1. Hf2PdIn (space group P4/mmm): HISS (remark: without LO-TO splitting) top zone-centre optical mode 153 1/cm
2. Ga2 Ta1 Ti4 V1 (space group I4/mmm), (001) in-plane biaxial strain of +1%: SevenNet-l3i5 (machine-learned potential) (remark: doubtful: it relaxed to a cell whose proportions differ from the given one's by over 8%; without LO-TO splitting) top zone-centre optical mode 276 1/cm
3. Au1 Ga1 S1 Te1 (space group Cc): hybrid DFT (HSE06) (remark: without LO-TO splitting) top zone-centre optical mode 381 1/cm
4. CaRu2O6 (space group P-31m): SevenNet-l3i5 (machine-learned potential) (remark: without LO-TO splitting) top zone-centre optical mode 548 1/cm